When monoclinic Ga5AlAs6 (Cm) is calculated with PBE, the hole mass (harmonic mean over directions) is 0.076 m_e.

We ran PBEsol on triclinic Si3GeN4SeO (P1) (under biaxial strain of +1.5% in the (100) plane, other dimensions fixed) (remark: doubtful) and found that its hole mass (harmonic mean over directions) is 3.326 m_e.

We ran PBEsol+D3 on orthorhombic LiCH3O3 (Pna2_1) (remark: doubtful) and found that its hole mass (harmonic mean over directions) is 5.385 m_e.

We ran PBE on a two-dimensional crystal of VSeTe (uniaxial strain of +1% parallel to the shortest primitive vector) (remark: doubtful: the gap is so narrow that the bands may be inverted) and found that its hole mass (harmonic mean over directions) is 0.891 m_e.

We ran PBE on monoclinic HfSi3O8 (C2/m) (lattice parameters set to GeSi3O8 values) and found that its hole mass (harmonic mean over directions) is 1.488 m_e.

We ran LDA on Zn5HgS6 (P3m1) and found that its hole mass (harmonic mean over directions) is 0.488 m_e.

We ran PBE on tetragonal Zn2MgWO6 (I4/m) (remark: doubtful) and found that its hole mass (harmonic mean over directions) is 5.234 m_e.

We ran GFN1-xTB (tight binding) on HfTi3O8 (Cmmm) (+1.5% biaxial strain in the (010) plane, other dimensions held) and found that its hole mass (harmonic mean over directions) is 0.797 m_e, its energy relative to the unstrained cell is 4.967 meV/atom and its mean in-plane stress, positive in tension is 5.289 GPa.

When Mg2CdZnSe4 (P4mm) is calculated with RPBE, the hole mass (harmonic mean over directions) is 0.496 m_e.

When cubic BaSrTi2O6 (Fm-3m) (-0.75% [111] uniaxial strain) is calculated with PBEsol (remark: doubtful), the hole mass (harmonic mean over directions) is 1.132 m_e.

We ran LDA on hexagonal BiBr3 (P6_322) (-4.5% (0001) biaxial strain) and found that its hole mass (harmonic mean over directions) is 3.034 m_e, its energy relative to the unstrained cell is 18.24 meV/atom and its mean in-plane stress, positive in tension is -2.147 GPa.

When Na4I3Cl (Pm-3m) is calculated with PBE, the hole mass (harmonic mean over directions) is 0.883 m_e, the shear modulus (Hill average) is 9.06 GPa, the Young's modulus (Hill average) is 22.94 GPa, the elastic constant C11 is 31.68 GPa and the elastic constant C12 is 8.62 GPa.

When cubic CsKTeCl6 (F-43m) (+4.5% (111) biaxial strain) is calculated with vdW-DF-C09, the hole mass (harmonic mean over directions) is 1.913 m_e, the energy relative to the unstrained cell is 13.43 meV/atom and the mean in-plane stress, positive in tension is 1.513 GPa.

When rhombohedral Pb2SnHfO6 (R3m) (-1.5% [11-20] uniaxial strain) is calculated with PBEsol (remark: doubtful), the hole mass (harmonic mean over directions) is 0.957 m_e.

We ran GFN1-xTB (tight binding) on 3C-SiC (F-43m) and found that its hole mass (harmonic mean over directions) is 0.726 m_e. Experiment gives SiC (F-43m) a hole mass of 0.45 m_e (3C).

We ran PBE on rhombohedral In4SiGe3O14 (R-3m) (-1% [1-100] uniaxial strain) (remark: doubtful) and found that its hole mass (harmonic mean over directions) is 4.016 m_e.

We ran rVV10+U on CuBiCl4 (Cmmm) (remark: doubtful) and found that its hole mass (harmonic mean over directions) is 1.572 m_e.

We ran PBEsol on hexagonal BeY2As2Te (P-6m2) and found that its hole mass (harmonic mean over directions) is 0.284 m_e.

We ran r2SCAN on orthorhombic Pb4Zr2Sb2O13 (Imm2) (under 3 GPa pressure) (remark: doubtful) and found that its hole mass (harmonic mean over directions) is 0.929 m_e.

We ran r2SCAN on monoclinic InAl7P5As3 (Cm) and found that its hole mass (harmonic mean over directions) is 0.331 m_e.

When KMgLuN2 (P-4m2) (at 3 GPa) is calculated with PBEsol (remark: doubtful), the hole mass (harmonic mean over directions) is 1.824 m_e.

When monoclinic InAl5N6 (Cm) is calculated with PBEsol (remark: doubtful), the hole mass (harmonic mean over directions) is 0.880 m_e.

When Hf3Ti2O10 (I4/mmm) is calculated with r2SCAN (remark: doubtful), the hole mass (harmonic mean over directions) is 0.661 m_e.

When tetragonal Sn2GeSiO8 (I-4) (-0.75% (100) biaxial strain) is calculated with PBEsol+D3 (remark: doubtful), the hole mass (harmonic mean over directions) is 7.620 m_e.